ordered LiTa0.5Nb0.5O3 in C2, -1.5% (001) biaxial strain by GGA-PBE (remark: doubtful) => hole eff. mass (directional harmonic avg.) 1.496 mₑ
monoclinic YNbO4 by vdW-DF (remark: doubtful) => hole eff. mass (directional harmonic avg.) 2.012 mₑ